Calculations on PbK$_2$GeBr$_6$ (#146) with r²SCAN+rVV10 yield a volume of 34.5 Å³/atom.
Calculations on BiHSe$_2$O$_6$ (#9) with r²SCAN+rVV10 shifted to the HSE06 gap yield an onset of direct absorption at 1 per μm of 5.04 eV, a computed onset above band gap of 0.16 eV, an onset of direct absorption at 10 per μm of 5.30 eV, a direct absorption at 589 nm of 0.00 per μm and an efficiency of an ideal solar cell 0.5 μm thick by direct absorption of 0.0 %.